Simulation summary

Formula & Symmetry & Method & Result \\
\hline
sodium magnesium manganese bromide NaMg$_2$MnBr$_8$ & P2/m & r²SCAN+U+rVV10 shifted to the HSE06 gap & real part of the refractive index at 589 nm with the electric field 17° off the a axis 1.76; refractive index for 589 nm light polarised parallel to the b-axis 1.98; refractive index n for 589 nm light polarised at 15° to the c axis 1.86 \\
cesium sodium lead oxide CsNa$_3$PbO$_4$ & P$\bar{1}$ & r²SCAN shifted to the HSE06 gap & refractive index at 589 nm for light polarized at 37° to b 1.89; refractive index at 589 nm for light polarized almost perpendicular to the bc plane 1.90; refractive index n for 589 nm light polarised at 31° to the c axis 1.91 \\